Task: estimate the DD-PBE0 on HSE06 geometries result for the (Nb_Hf + Si_Hf) complex in monoclinic HfO₂ (charge -2, spin 1/2, about C1 symmetry, nucleus: Nb with 7 O at 2.09 to 2.30 Å, part of the defect and with the most spin) (remark: may be spin-contaminated).
Answer: net spin on the atom (in its Voronoi cell) 1.494 electrons